DFT results

At the PBEsol level, PtNi3Ge2Si2 (space group Pm) (+4.5% biaxial strain in the (001) plane) shows a largest Si–ligand distance in the first coordination shell of 2.873 Å and a (001) out-of-plane strain of -4.909 %.
At the PBE level, Hf2TiSiO8 (space group #35) (under biaxial strain of -1% in the (100) plane) shows a largest Si–ligand distance in the first coordination shell of 1.879 Å and a (100) out-of-plane strain of 0.330 %.
According to PBEsol, ordered Ge0.5Si0.5O2 (space group #5) (-1% [001] uniaxial strain) has a largest Si–ligand distance in the first coordination shell of 1.629 Å.
According to r2SCAN, Zr2MoRu3Si3 (space group Amm2) (+1% uniaxial strain along [100]) has a largest Si–ligand distance in the first coordination shell of 2.794 Å and a mean lateral strain ε_lat of -0.371 %.
According to PBEsol, ordered Ge0.25Si0.75O2 (space group #65) (under biaxial strain of +0.8% in the (001) plane) has a largest Si–ligand distance in the first coordination shell of 1.867 Å and a (001) out-of-plane strain of -0.420 %.
According to r2SCAN, Pt7PdGeSi7 (space group Pm) (+0.75% uniaxial strain along [001]) has a largest Si–ligand distance in the first coordination shell of 2.903 Å and a mean lateral strain ε_lat of -0.253 %.
At the PBEsol level, TaNbSiGe (space group #25) (at p = 3 GPa) shows a largest Si–ligand distance in the first coordination shell of 3.187 Å and a relative volume variation of -1.643 %.
According to LDA, CoNi3Si8 (space group #47) (under +2.25% shear between [001] and [100]) (remark: doubtful: the result may have an error that comes from the set-up or the analysis) has a largest Si–ligand distance in the first coordination shell of 2.687 Å.